First-principles data

TaMoIrRh (Pmmm)
functional: PET-OMat-S (machine-learned potential)
softest optical mode frequency at q = 0 (negative if unstable): 101.6 cm⁻¹

Zn2AlBiO6 (R3)
functional: MACE-MPA-0 (machine-learned potential)
softest optical mode frequency at q = 0 (negative if unstable): 103.9 cm⁻¹

C5H12N2S (P21/c), at 1 GPa
functional: r²SCAN+D3(BJ)
softest optical mode frequency at q = 0 (negative if unstable): 43.48 cm⁻¹

BaTa2As2O11 (R-3m)
functional: SevenNet-l3i5 (machine-learned potential)
softest optical mode frequency at q = 0 (negative if unstable): -64.29 cm⁻¹